## Al4InScN6 (No. 8)
PBEsol results
ΔHf: -1.24 eV per atom

## Na2K2OBr2 (No. 139)
r2SCAN results
remark: doubtful: it includes the strain energy of another functional's geometry
ΔHf: -1.63 eV per atom

## Gd2O3 (No. 115)
r2SCAN results
remark: doubtful: it includes the strain energy of another functional's geometry
ΔHf: -3.48 eV per atom
observed: Gd2O3 (Ia-3): formation enthalpy = -434 kcal/mol

## Ag3LiBr4 (No. 12)
MACE-MPA-0 (machine-learned potential) results
ΔHf: -0.75 eV per atom

## TiAl2SrO6 (No. 155)
PBEsol results
ΔHf: -2.86 eV per atom

## AlB3N4 (No. 187)
LDA results
remark: doubtful: it includes the strain energy of another functional's geometry
ΔHf: -1.04 eV per atom

## GeSb2SeTe3 (No. 160)
LDA results
remark: doubtful: it includes the strain energy of another functional's geometry
ΔHf: -0.11 eV per atom

## Al2GaMn2Ge (No. 99)
r2SCAN+rVV10 results
remark: doubtful: it includes the strain energy of another functional's geometry
ΔHf: -0.20 eV per atom

## HfGeSi2O8 (No. 119)
MACE-MPA-0 (machine-learned potential) results
ΔHf: -2.64 eV per atom

## Al2GaP3 (No. 156)
PET-MAD-S 1.6 (machine-learned potential) results
ΔHf: -0.67 eV per atom

## Ga2Mn3La (No. 191)
PBE results
ΔHf: -0.16 eV per atom

## HfGeSiO6 (No. 3)
PBE results
ΔHf: -2.47 eV per atom

## GeSn2N4 (No. 6)
LDA results
remark: doubtful: it includes the strain energy of another functional's geometry
ΔHf: -0.03 eV per atom

## GaS, 2D form
PBEsol results
ΔHf: -0.66 eV per atom

## PbGe7 (No. 156)
PBE results
ΔHf: 0.11 eV per atom

## CSi11 (No. 156)
r2SCAN results
ΔHf: 0.16 eV per atom

## ordered Sc0.5Ga0.5N (No. 33)
PET-OMAD-S (machine-learned potential) results
ΔHf: -1.16 eV per atom

## ordered PbS0.5Se0.5 (No. 38)
rev-vdW-DF2 results
ΔHf: -0.57 eV per atom

## NbMoHfSe6 (No. 156)
LDA results
remark: doubtful: it includes the strain energy of another functional's geometry
ΔHf: -0.83 eV per atom

## B20 NiSi (No. 198)
PBEsol results
ΔHf: -0.49 eV per atom
observed: NiSi (Pnma): formation enthalpy = -89.6 kJ/mol (298 K)

## CSiO4 (No. 5)
MACE-MPA-0+D3(BJ) (machine-learned potential) results
ΔHf: -1.97 eV per atom

## Sn2Ge5Si5 (No. 156)
PBEsol results
ΔHf: 0.10 eV per atom

## ordered Ge0.5Si0.5O2 (No. 186)
PBE results
remark: doubtful: it includes the strain energy of another functional's geometry
ΔHf: -2.03 eV per atom

## WPbO5 (No. 38)
PBEsol results
ΔHf: -1.50 eV per atom